DFT results

monoclinic HfO₂, point defect Vac_Hf, charge +1, spin 1/2, about C1 symmetry, nucleus: Hf with 7 O at 2.01 to 2.36 Å, 2.1 Å from the atom with the most spin by PBEsol on HSE06 geometries (remark: a lower, rearranged state exists; the state is in doubt; the isotropic part lacks core polarization) => isotropic ¹⁷⁷Hf hyperfine coupling a -23.0 MHz, axial ¹⁷⁷Hf hyperfine coupling b (A∥ = a + 2b) 1.72 MHz